transition-state theory on rev-vdW-DF2//r²SCAN+rVV10 predicts that the reaction PH3 → PH2* + H* on amorphous HfO₂ surface bearing 6.7 OH groups per nm² (1.19 nm² cell, gas at 10 Pa) (remark: this method missed its lab check on sticking probabilities; a lower path may exist; one patch of a glass that a learned potential made; other bonds change too; the product can fall back, so it assumes a further step that takes 1 s; with estimated vibrations) has a log10 of the site-normalized net reaction rate in s⁻¹ at 150 °C, with competing channels neglected of -27.7, a log10 of the site-normalized net reaction rate in s⁻¹ at 250 °C, with competing channels neglected of -24.7, a log10 of the site-normalized net reaction rate in s⁻¹ at 350 °C, with competing channels neglected of -22.6 and a log10 of the site-normalized net reaction rate in s⁻¹ at 450 °C, with competing channels neglected of -21.1.
transition-state theory on ωB97M-V//r²SCAN+rVV10 predicts that the reaction Hf(NMe2)4 → HfC8H24N4(H2)* (in which the surface's O-H bond parts, with what it took from the surface in brackets; Hf(NMe2)4 = tetrakis(dimethylamido)hafnium) at a full inhibitor layer of trimethoxy(propyl)silane (bound by Si(nPr)(OMe)3 + H* → SiC5H13O2* + CH4O; 1.6 per nm²) on amorphous Ta₂O₅ surface bearing 4.7 OH groups per nm² (1.27 nm² cell, gas at 10 Pa) (remark: not checked against measurements; from a constrained structure, not a true saddle; one patch of a glass that a learned potential made; the product can fall back, so it assumes a further step that takes 1 s; the slab has a lower form; the top may be a constrained point on the way into the layer; with estimated vibrations) has a log10 of the site-normalized net reaction rate in s⁻¹ at 150 °C, with competing channels neglected of -8.2, a log10 of the site-normalized net reaction rate in s⁻¹ at 250 °C, with competing channels neglected of -10.4 and a log10 of the site-normalized net reaction rate in s⁻¹ at 350 °C, with competing channels neglected of -11.9.
transition-state theory on HSE06-D3(BJ)//r²SCAN+rVV10 gives the reaction C6H13S* + H2 → HexSH + H* at a full inhibitor layer of hexanethiol (bound by HexSH + OH* → C6H13S* + H2O; 4.5 per nm²) on amorphous Al2O3 with 7.2 OH per nm² (1.11 nm² cell, gas at 10 Pa) (remark: r2SCAN+rVV10 missed its lab check on layers' densities and losses; an upper limit; one patch of a glass that a learned potential made; the slab has a lower form) a log10 of the site-normalized net reaction rate in s⁻¹ at 150 °C, with competing channels neglected of -17.8, a log10 of the site-normalized net reaction rate in s⁻¹ at 250 °C, with competing channels neglected of -13.8, a log10 of the site-normalized net reaction rate in s⁻¹ at 350 °C, with competing channels neglected of -11.2 and a log10 of the site-normalized net reaction rate in s⁻¹ at 450 °C, with competing channels neglected of -9.2.
transition-state theory on optB88-vdW//r²SCAN+rVV10 predicts that the reaction [C2H3O2]* + Ru(EtCp)2 → EtCp* + [C2H3O2]Ru(EtCp)* (Ru(EtCp)2 = bis(ethylcyclopentadienyl)ruthenium) at a full inhibitor layer of acetic acid (bound by AcOH → C2H3O2* + ½ H2; 7.4 per nm²), less one molecule per cell, on bare W(110) surface (1.48 nm² cell, gas at 10 Pa) (remark: not checked against measurements; from a constrained structure, not a true saddle; the final products' energy is unknown; with estimated vibrations) has a log10 of the site-normalized net reaction rate in s⁻¹ at 150 °C, with competing channels neglected of -75.4, a log10 of the site-normalized net reaction rate in s⁻¹ at 250 °C, with competing channels neglected of -61.3 and a log10 of the site-normalized net reaction rate in s⁻¹ at 350 °C, with competing channels neglected of -51.7.